| Compound | Space group | System | Theory | Remark | Result |
|---|---|---|---|---|---|
| ZnPdSr<sub>2</sub> | R3m, #160 | - | DFT (r2SCAN) | - | shear modulus 10 GPa; Young's modulus 26 GPa |
| VAl<sub>2</sub>O<sub>5</sub> | C2/c, #15 | - | DFT (r2SCAN) | - | shear modulus 135 GPa; Young's modulus 340 GPa |
| Ta2AlC MAX phase | P63/mmc | - | DFT (r2SCAN) | - | volume 14.2 Å³ per atom |
| Ga<sub>2</sub>PbO<sub>5</sub> | Cmcm, #63 | (010) facet | DFT (r2SCAN) | - | surface energy 0.87 J/m² |
| Ru<sub>2</sub>NiU | P4/mmm, #123 | (112) facet | PET-MAD, on structures that it relaxed and DFT didn't | on (112), next to Ni, Ru and U | energy of H2's fragments side by side by a learned potential, which relaxed the structures -1.06 eV |
| Ir<sub>3</sub>CeSi<sub>2</sub> | Imma, #74 | - | DFT (r2SCAN) | - | elongation of the equilibrium shape 1.01; flatness of the equilibrium shape 1.08; mean surface energy of the equilibrium shape 1.84 J/m²; formation energy of a 5 nm particle -0.784 eV per atom; sphericity of the equilibrium shape 0.94 |
| CaSb2O6 | P42/mnm | - | hybrid DFT (HSE06) | - | calculated least direct gap 2.74 eV |
| Ga<sub>2</sub>Ta<sub>3</sub> | P4/mbm, #127 | (100) facet | DFT (r2SCAN) | - | work function 4.06 eV |